When AgMg2GaTe4 (I-42m) is calculated with HSE06 hybrid DFT, the calculated band gap is 2.18 eV.